DFT results

When an O dangling bond (backed by one Si) with added OH near the interface of SiO2 on the polar faces of 4H-SiC (in a-SiO2 3.3 Å from interface 1, the Si-face 4H-SiC(0001)/a-SiO2 interface) is calculated with DFT (r2SCAN) (remark: one site in one model; the site was built around H, so may be tight; a lower structure may be missing; not checked against measurements), the OH binding energy (positive = bound) vs. the free radical, charge state 0 before and after is 2.17 eV, the binding energy (positive if bound) relative to a free OH radical (Fermi level at the VBM of 4H-SiC) is 2.17 eV, the binding energy (positive if bound) relative to a free OH radical (Fermi level at mid-gap of 4H-SiC) is 1.46 eV and the binding energy (positive if bound) relative to a free OH radical (Fermi level at the CBM of 4H-SiC) is 0.16 eV. We ran hybrid DFT (HSE06) on a Ge dangling bond (backed by three Si) with added OH near the interface of SiO2 on relaxed Si0.75Ge0.25(001) (0.6 Å into the Si0.75Ge0.25 from interface 2) (remark: one site in one model; the site was built around H, so may be tight; a lower structure may be missing; the passivant doesn't stay bonded at the defect; the defect moves or rebonds away from this site; its rebonding leaves an atom further out short of a bond; its depth differs with its charge; not checked against measurements) and found that its OH binding energy (positive = bound) vs. the free radical, charge state -1 before and after is 2.16 eV.